| Compound | Symmetry | Functional | Remark | Mean altermagnetic splitting in HSE06 [eV] |
|---|---|---|---|---|
| Ni2CrO5 | I41/amd | a study of an altermagnet's splitting in HSE06 (with r2SCAN+U's k-mesh correction) | from a coarse k-mesh | 0.068 |
| VP2S6 | Fdd2 | a test of r2SCAN+rVV10's magnetic order (no splitting calculated) | - | 0.000 |
| Li2RuSbO6 | Pnn2 | a test of r2SCAN's magnetic order (no splitting calculated) | - | 0.000 |
| potassium copper iron fluoride (K3Cu3FeF12) | R-3, No. 148 | a test of r2SCAN's magnetic order (no splitting calculated) | - | 0.000 |
| CrClF2 | I41/amd | a study of an altermagnet's splitting in HSE06 (with r2SCAN+U's k-mesh correction) | - | 0.063 |
| cesium beryllium manganese telluride (Cs2BeMn2Te4) | Ibam, No. 72 | a test of r2SCAN+rVV10's magnetic order (no splitting calculated) | - | 0.000 |
| FeSbO3 | Ima2, No. 46 | a study of an altermagnet's splitting in HSE06 (with r2SCAN's k-mesh correction) | from a coarse k-mesh | 0.057 |
| VOF2 | Fdd2, No. 43 | a test of r2SCAN's magnetic order (no splitting calculated) | - | 0.000 |
| CuWO3F2 | Cc, No. 9 | a study of an altermagnet's splitting in HSE06 (with r2SCAN's k-mesh correction) | - | 0.027 |
| cesium osmium fluoride (Cs2OsF6) | P-3m1, No. 164 | a test of r2SCAN+rVV10's magnetic order (no splitting calculated) | - | 0.000 |
| clinopyroxene MgFeSi2O6 | C2/c, No. 15 | a test of r2SCAN+U's magnetic order (no splitting calculated) | - | 0.000 |
| Co2(OH)3Cl | R-3m, No. 166 | a test of r2SCAN's magnetic order (no splitting calculated) | - | 0.000 |